Simulation summary

With r2SCAN+rVV10 in VASP, we obtain for Zr(NEtMe)4 adsorbed on bare α-quartz SiO2(0001), closed by siloxane bridges (0.70 intact molecules per nm²) (remark: not checked against measurements) an adsorption energy E_ads (negative = exothermic) of -0.78 eV.

With HSE06-D3//r2SCAN+rVV10, we obtain for ClF3 on mono-Cl-terminated Si(100)-(2×1), both dimer atoms carrying one Cl each (0.85 intact molecules per nm²) (remark: not checked against measurements; at best metastable, as a reacted form is lower in r2SCAN+rVV10) an adsorption energy E_ads (negative = exothermic) of -0.18 eV.

With ωB97M-V//r2SCAN+rVV10, we obtain for 2-dimethylaminoethanol adsorbed on hydroxylated α-Al2O3(0001), with 15.3 bridging OH per nm² (0.73 intact molecules per nm²) (remark: not checked against measurements) an adsorption energy E_ads (negative = exothermic) of -1.03 eV.

With RPBE-D3//r2SCAN+rVV10, we obtain for CO2/hydroxylated m-HfO2(-111), OH density 2.3 nm⁻² terminal and 2.3 nm⁻² bridging (0.76 intact molecules per nm²) (remark: not checked against measurements; at best metastable, as a reacted form is lower in r2SCAN+rVV10) an adsorption energy E_ads (negative = exothermic) of -0.17 eV.